DFT results

Ga4LaRu (space group Cmcm) by r²SCAN => enthalpy of formation -0.53 eV atom⁻¹
CoFr3O3 (space group P21/m) by r2SCAN+U+rVV10 => highest spin moment in any atom-centred sphere 2.65 μB
Li2TlSbBr6 (space group R-3) by r2SCAN+rVV10 => Li–Br nearest-neighbor distance 2.70 Å, Sb–Br nearest-neighbor distance 2.81 Å, Tl–Br nearest-neighbor distance 3.28 Å
S3Sc6SeSi2 (space group C2/m) by r²SCAN => average net Bader charge per Sc atom 1.63 e, average net Bader charge per Si atom -1.88 e, average net Bader charge per Se atom -1.43 e, average net Bader charge per S atom -1.52 e